Computed values

When F7KMn3 (space group Imma) is calculated with r2SCAN meta-GGA, the magnetization M is 0.00 μB/atom.